a-SiO$_{2}$ (4.1 OH/nm²), reaction O-H* + Ru(EtCp)2 → O-Ru(EtCp)* + EtCpH (Ru(EtCp)2 = bis(ethylcyclopentadienyl)ruthenium) at a full inhibitor layer of (3-aminopropyl)triethoxysilane (bound by APTES + H* → SiC7H18NO2* + C2H6O; 1.4 per nm²), in-plane cell area 1.45 nm² by rev-vdW-DF2//r2SCAN+rVV10 (remark: not checked against measurements; one patch of a glass that a learned potential made; the separated products may be too high; the slab has a lower form) => reaction energy to the fully separated products, referenced to the separated reactants 1.82 eV
the reaction Ru(cymene)(chd)* + O* → Ru(chd)* + cyclo[C(CH(CH3)2)CHCHC(CH3)(O)CHCH]* on Ru(10-15), chd: 1,3-cyclohexadiene, cymene: p-cymene by RPBE//rev-vdW-DF2 (remark: this method puts whole depositions too far uphill) => surface reaction energy ΔE, each adsorbate in its own cell 0.71 eV
reaction CH$_{2}$CHO* + O* → CHCHO* + OH* on the Mo(321) surface by optB88-vdW//rev-vdW-DF2 (remark: not checked against measurements) => surface reaction energy ΔE, each adsorbate in its own cell 0.31 eV
dissociation step *CHCCCH$_{2}$CHCO → *CHCH$_{2}$CCCH + *CO on the (211) facet of Rh by RPBE//rev-vdW-DF2 (remark: not checked against measurements) => surface reaction energy ΔE, each adsorbate in its own cell -0.51 eV